Calculated properties

α-alumina, Pt_Al, charge -2, spin 1/2, about C1 symmetry, nucleus: O with 3 Al at 1.81 to 1.84 Å and 1 Pt at 2.01 Å, 2.01 Å from the atom with the most spin / r2SCAN on HSE06 geometries (remark: this charge is never the stable one) / ¹⁷O quadrupole coupling constant: 1.76 MHz / spin density integrated over the atom's Voronoi cell: 0.049 electrons
reaction Ni(PF3)4(g) + SiH3CH3(g) → NiSi(s) + 4 PF3(g) + H2(g) + CH4(g) / rev-vdW-DF2 (remark: this method missed its lab check, putting depositions too far uphill) / ΔG_rxn (200 °C, each gas at 1 bar): -2.53 eV / ΔG_rxn (300 °C, each gas at 1 bar): -3.10 eV / ΔG_rxn (400 °C, each gas at 1 bar): -3.66 eV
amorphous In-Ga-Zn-O (In:Ga:Zn = 2:3:1), H atom (of a hydroxyl; nearest O at 0.974 and 2.18 Å; its O has Ga at 1.97 Å (which has 5 O), Ga at 1.97 Å (5 O)) at interstitial H (charge +1; as a hydroxyl; nearest metals Ga at 2.4 Å, Ga at 2.5 Å, Ga at 2.9 Å, Ga at 2.9 Å and In at 3.4 Å) / DFT (r2SCAN) (remark: such values missed their lab check, which had only other elements; a learned potential made the glass) / quadrupolar coupling C_Q(²H): 0.272 MHz / asymmetry parameter of the nuclear quadrupole interaction: 0.04
ordered AlSb₀.₅As₀.₅ (P4̄m2), Znᵢ, ordered alloy, chemical potentials referenced to the elemental phases / hybrid DFT (HSE06) (remark: a lower state may be missing; not checked against measurements) / formation energy ΔE_f with the Fermi level at the center of the bandgap: 1.70 eV / thermodynamically stable charge state at E_F = E_VBM + E_g/2: 1 e / energy of formation for net charge +2 with the electron chemical potential at the VBM: 0.63 eV / energy of formation for net charge +1 with the electron chemical potential at the VBM: 1.03 eV / energy of formation for net charge 0 with the electron chemical potential at the VBM: 1.91 eV
adatom of fluorine on the NiSi₂(111) surface terminated by silicon atoms, fluorine overlayer of 5.9 atoms/nm² (3 per cell), most loosely bound atom at its most stable binding site, others left adsorbed / rev-vdW-DF2 / imaginary vibrational frequency of F in the fixed host (lowest of three modes): 23 cm⁻¹ / F local vibrational mode (LVM) frequency, middle of three, host frozen: 77 1/cm / wavenumber ν̃ of the highest of three localised fluorine vibrations in a static lattice: 624 1/cm
C (Fd-3m), Mg on C's site next to O on C's site, charge +2, spin 1, about C3v symmetry, nucleus: O with 3 C at 1.58 Å and 1 Mg at 1.77 Å, part of the defect, 3.03 Å from the atom with the most spin / hybrid DFT (HSE06) / p-orbital spin population in the atom's PAW sphere: 0.003 electrons
bare Ru(0001), band of the Mo-Cl stretch of Cl bonded to Mo and Ru (one mode per cell) at the reacting site before the step MoCl3* → MoCl2* + Cl* (earlier: MoCl5 dissociates at its bond to Cl, then the fragment gives Cl to the face), 1.0 nm² cell / rev-vdW-DF2 (remark: other bonds also changed, which the equation doesn't show) / average length of the stretching bonds: 2.351 Å
an In dangling bond (backed by two P and one O) with added F near the interface of HfO2 on In-terminated InP(001), 1.0 Å into the InP from interface 2, the lower cation-terminated (001) face of InP against HfO2 / hybrid DFT (HSE06) (remark: one site in one model; the site was built around H, so may be tight; a lower structure may be missing; the passivant doesn't stay bonded at the defect; the defect moves or rebonds away from this site; its depth differs with its charge; not checked against measurements) / binding energy relative to an isolated F atom (positive if bound) with the Fermi level at the valence band maximum of InP: 4.65 eV / energy cost of removing the bound F as a free atom with E_F at mid-gap of InP: 3.99 eV
monoclinic zirconia, Cu_Zr, spin state with total moment 2 μB for defect charge +1 and 1 μB for defect charge 0 / DD-r2SCAN (remark: the same atoms are lower as another defect; the host itself traps this carrier about as well) / ε(+/0) − E_v: 0.92 eV / E_c − ε(+/0): 5.09 eV
diamond-cubic germanium (Fd3̄m), Fᵢ–S_Ge complex, at the measured lattice, charge -1, atom: Ge with 1 F at 1.85 Å and 3 Ge at 2.42 to 2.47 Å, 1.8 Å from the defect / HSE06 ΔSCF on r2SCAN geometries (remark: such values missed their lab check; one k-point can split like atoms by about 0.3 eV) / Ge 2p XPS chemical shift relative to the defect-free host: 0.37 eV
bixbyite In2O3 (Ia-3), Mo on In's site next to a vacancy of In, charge 0, on the In site with 6 O at 2.18 Å and the In site with 6 O at 2.13 to 2.23 Å, atom: In with 6 O at 2.09 to 2.62 Å, 3.4 Å from the defect / DFT (r2SCAN) / ground-state Bader charge of In: 1.92 e / shift in the QTAIM atomic charge of In from its value in the defect-free crystal: -0.01 e
Al₃Hf (I4/mmm), freestanding [001]-oriented nanowire, 0.44 nm in diameter,, tI8 D0₂₂ lattice, 8 atoms per period along the axis, as Al₆Hf₂ / PBEsol on rescaled r2SCAN geometries (remark: not checked against measurements; partly reconstructed from the ideal cut) / per-atom excess energy E_exc vs. bulk (0 K): 1.963 eV per atom / surface excess energy based on nominal area at 0 K: 2.05 J/m^2
SnO₂ (P42/mnm) at a substitutional I doping level of 5.7×10²⁰/cm³ (1.04% of O positions), periodic array of neutral dopants, undoped r2SCAN lattice, site symmetry m, no SOC / LAK on r2SCAN geometries (remark: not checked against measurements; another form is close in energy, and other methods may prefer it) / doped-to-undoped band velocity ratio at the Fermi surface, corrected for supercell band folding: 0.98 / spectral weight of the band crossing E_F after unfolding: 96 % / fraction of the band's weight on iodine at the Fermi surface: 1.1 % / fraction of the band on the replaced host atom prior to doping, at the Fermi surface: 0.4 %
α-Ga2O3 (R-3c), Fe on Ga's site, charge +2, 3 unpaired electrons / HSE06 (partly with r2SCAN force constants) + T-matrix (remark: not checked against measurements; the defect's scattering is probably a little low; a charged defect's resonance can depend on the cell's size; leaves out scattering by the defect's spin or reorientation) / lowest resonant phonon-scattering frequency, sharp or broad, from the scattering phase shifts: 3.3 THz
bilayer of GaSe-type GaInSe2 (Se-Ga-In-Se from the bottom) midway between AbbA BccB and AbbA CaaC stacking, stacking order: bottom → top, anions: uppercase / optB86b-vdW (remark: not checked against measurements; sensitive to the choice of valence shells) / E_rel (reference: AbbA BccB stacking): 19.10 meV per unit cell / interlayer separation measured between the facing planes of atoms: 3.238 Å
layered hexagonal phase of AlN containing zinc at 25% and germanium at 25% of the cation sites, constrained to stay flat, no applied stress, one SQS realization with cell contents Al₂₄Zn₁₂Ge₁₂N₄₈ / DFT (PBEsol) (remark: not checked against measurements) / energy difference from the wurtzite phase, E − E_wurtzite: 342.3 meV per formula unit
amorphous In-Zn oxide (In:Zn = 5:1), O atom (of a hydroxyl; neighbours In at 2.26 Å (which has 6 O), In at 2.32 Å (5 O), In at 2.41 Å (6 O); H at 0.990 Å; 0.99 Å from the defect) at interstitial H (charge +1; as a hydroxyl; nearest metals In at 2.6 Å, In at 2.7 Å, In at 2.9 Å, In at 3.0 Å and In at 3.2 Å), 1 eV broadening, energy scale calibrated to ZnO's measured peak / r2SCAN with half a core hole (remark: not checked against measurements; a learned potential made the glass) / absolute height of the 1st of 2 peaks in the oxygen K-edge absorption spectrum: 0.91 Mb / O K-edge absorption cross section at the 2nd of 2 peaks: 1.36 Mb
Si-terminated ZrSi₂(021) slab with Sn substituted at one Si site 5.3 Å below the surface, axes c < a < b / BEEF-vdW on rescaled rev-vdW-DF2 geometries (remark: the same calculation in rev-vdW-DF2 missed its lab check on pure metals; not fully relaxed) / E_sub (Sn replacing Si, solid α-Sn and solid Si references): 0.78 eV
Zr(N(CH3)2)3 adsorbed on Al-terminated D023-ZrAl3(110) / rev-vdW-DF2 / Bader net charge Q_ads: -0.41 e / work function change upon adsorption at one adsorbate per 2.45 nm²: -0.77 eV / upper end of the adsorbate's harmonic vibrational spectrum: 2992 1/cm
single Co adatom on the Mo(110) surface whose outermost layer is one-quarter Pb / r2SCAN+rVV10 (remark: the adatom is metastable, as it's lower once it enters or rearranges the surface; the added element's arrangement is assumed) / distance to the closest Mo atom at the energetically most favorable site: 2.48 Å / z_ad − z_top(clean) at the lowest-energy site: 0.96 Å / Bader charge at the preferred adsorption site: -0.19 e / adatom local spin magnetic moment, magnitude, by Hirshfeld analysis at the energetically most favorable site: 1.94 μB
bare alpha-quartz SiO₂ (0001) with bridging-oxygen (siloxane) termination, reaction WF6 → WF5* + F* (dissociative adsorption), 1.44 nm² surface cell / rev-vdW-DF2//r2SCAN+rVV10 (remark: not checked against measurements; another bond may react more easily; may be largely strain) / E(product) − E(separated reactants): 2.30 eV
gas-phase insertion reaction of SiHCl with SnCl₄ giving Sn(SiHCl₂)Cl₃ / r2SCAN-D4 on a saddle from the learned potential OrbMol-v2 (remark: not checked against measurements; DFT didn't confirm this saddle) / singlet TS electronic energy with respect to the isolated reactants: -32.9 kJ mol⁻¹
a-In-Ga-O (cation ratio In:Ga = 1:5), O atom (bonded to 3 Ga at 1.85 to 1.94 Å) (the higher in coupling of 2 such), pristine structure from quench run 5 / DFT (r2SCAN) (remark: such values missed their lab check; a learned potential made the glass) / oxygen-17 quadrupolar coupling C_Q: 6.49 MHz / asymmetry parameter of the nuclear quadrupole interaction: 0.31
bare Ag(111), ordered monolayer of the thiol C7H8S (R-SH → RS* + ½ H2, R = benzyl) / BEEF-vdW on rev-vdW-DF2 geometries (remark: not checked against measurements; without the metal adatoms that real thiolates bind; a small difference, which magnifies errors) / incremental reaction energy per added molecule (3.47 → 3.97 nm⁻², negative if exothermic): -2.1 eV / incremental reaction energy per added molecule (3.97 → 4.63 nm⁻², negative if exothermic): -0.6 eV
cristobalite-like germanium diselenide (I4̄2d), Ca_Ge / DD-RSH-CAM / ε(0/2−) − E_v: 1.46 eV / E_c − ε(0/2−): 1.39 eV
amorphous HfO₂ sandwiched between Ti₃AlC(001) electrodes, Cl on O's site (1.9 Å into the amorphous HfO2 from the electrode's outer plane; nearest its centre are Cl at 0.0 Å, Al at 2.2 Å and Hf at 2.6 Å) in a stack / PBEsol on r2SCAN geometries (remark: atoms' shifts narrowly missed their lab check; one small model of the interface; the stack's own moments are left out) / defect-induced initial-state Hf 4f core-level shift for one atom 3.5 Å from the defect center: 0.16 eV / initial-state ΔBE(Ti 2p) due to the defect (single atom, lower ΔBE of 2 site types 3.6 Å from defect center): -0.14 eV / initial-state ΔBE(Ti 2p) due to the defect (single atom, higher ΔBE of 2 site types 3.6 Å from defect center): 0.03 eV
gas-phase proton-transfer reaction WO(CH₃O)₂Cl₂ + CH₃OH → WO(CH₃O)₃Cl + HCl / transition-state theory with Eckart tunneling on ωB97M-V//ωB97X-D3(BJ) (remark: this method missed its lab check on rates; overstated, as the saddle lies below the reactants) / log10 of the bimolecular rate constant in cm³/(molecule·s) at 100 °C (high-pressure limit): -13.6 / log10 of the bimolecular rate constant in cm³/(molecule·s) at 200 °C (high-pressure limit): -13.7 / log10 of the bimolecular rate constant in cm³/(molecule·s) at 300 °C (high-pressure limit): -13.8 / log10 of the bimolecular rate constant in cm³/(molecule·s) at 400 °C (high-pressure limit): -13.9
amorphous In-Ga-Zn oxide (In:Ga:Zn = 1:4:1), O atom (bonded to 1 In and 2 Ga; 3.42 Å from the defect) at interstitial H (charge +1; as a hydroxyl; nearest metals Ga at 2.3 Å, Ga at 2.4 Å, Ga at 2.7 Å, Ga at 3.0 Å and Ga at 3.0 Å) / DFT (r2SCAN) (remark: not checked against measurements; a learned potential made the glass; without the cell's charged background, about 0.2 eV higher per unit of positive charge; with the core hole its sign may differ) / O 1s binding energy shift in the initial-state approximation, relative to the O mean in the pristine film: -0.42 eV / initial-state O 1s core-level binding energy shift relative to the same atom in the defect-free structure: -0.01 eV
C₂H₅ adsorbates on θ-CuAl₂(101) with Al/Cu termination, 1.41 nm² surface supercell / r2SCAN+rVV10//rev-vdW-DF2 (remark: not checked against measurements) / mean formation energy per adsorbate at 0.7 per nm², against CH₄(g) and H₂(g): 0.95 eV / mean formation energy per adsorbate at 2.1 per nm², against CH₄(g) and H₂(g): 0.93 eV / mean formation energy per adsorbate at 3.6 per nm², against CH₄(g) and H₂(g): 0.95 eV / mean formation energy per adsorbate at 4.3 per nm², against CH₄(g) and H₂(g): 0.95 eV / mean formation energy per adsorbate at 5.0 per nm², against CH₄(g) and H₂(g): 1.06 eV / mean formation energy per adsorbate at 6.4 per nm², against CH₄(g) and H₂(g): 1.19 eV
Si(100)-(2×1):H (one H per dimer atom), reaction Si-H* + InEt3 → Si-InEt2* + C2H6 (ligand exchange on a hydrogen-ended surface), 1.18 nm² surface cell / r2SCAN+rVV10 (remark: not checked against measurements) / activation energy E_a measured from the adsorbed state: 0.87 eV / E_TS relative to the separated reactants: 0.17 eV / backward activation energy from the adsorbed product complex: 1.87 eV / overall barrier E_b (biggest climb from any state to a downstream state, up to and including desorption): 0.87 eV
initial complex formed between W(OH)₃Cl₂ and H₂O in the gas phase before protolytic cleavage to W(OH)₄Cl and HCl, 2S+1 = 2 / PBE0-D3(BJ)//ωB97X-D3(BJ) (remark: not checked against measurements; strong spin-orbit coupling is left out) / enthalpy minus the summed enthalpies of the isolated reactants, all at 298 K: -56.9 kJ mol⁻¹
Ni(CO)₃ on Al-terminated NiAl(100) / rev-vdW-DF2 (remark: some starts fell apart, so it may be short-lived) / Bader net charge Q_ads: -1.83 e / work function change upon adsorption at one adsorbate per 1.0 nm²: 0.70 eV / upper end of the adsorbate's harmonic vibrational spectrum: 2001 1/cm